Computed values

## Ag2AuPd2Sn (P1, no. 1)
PBEsol results
E_form: -0.23 eV per atom

## Cs2PbSb2 (Ibam)
HSE06 results
E_form: -0.36 eV per atom

## Co4Nb3Zn (R-3m, no. 166)
MACE-MPA-0 (machine-learned potential) results
E_form: -0.10 eV per atom

## Zr4In3 (P6/mmm)
MACE-MPA-0 (machine-learned potential) results
E_form: -0.21 eV per atom